Cs2Nb2I3Br3 [Amm2], -0.5% biaxial strain in the (001) plane / LDA / longest distance from Br to its first shell of neighbours 2.740 Å / strain normal to the (001) plane 0.540 %
Rb3Ge3Br2ClI6 [Cm], +1.5% biaxial strain in the (001) plane / PBEsol / longest distance from Br to its first shell of neighbours 2.549 Å / strain normal to the (001) plane -1.782 %
AgNa4F3Br2 [Immm], uniaxial strain ∥ [010]: -1% / PBEsol / longest distance from Br to its first shell of neighbours 3.039 Å / mean transverse strain 0.204 %
In2CuSe3Br [P1] / PBE / longest distance from Br to its first shell of neighbours 2.754 Å
α-SeBr, at 2 GPa / rev-vdW-DF2 / longest distance from Br to its first shell of neighbours 2.526 Å / change in volume -10.68 %